Calculated properties

Within transition-state theory on r²SCAN+rVV10, the reaction Ru(tmm)(CO)3 → C7H5O3Ru* + H* (by C-H scission; Ru(tmm)(CO)3 = tricarbonyl(trimethylenemethane)ruthenium) at a full inhibitor layer of aniline (bound by aniline → C6H6N* + ½ H2; 2.0 per nm²) on W (110), bare (surface cell area 1.48 nm², p = 10 Pa) (remark: not checked against measurements; no path to this product was searched; with estimated vibrations) is found to have a log10 of the back-reaction rate constant in s⁻¹ at 250 °C of 1.5.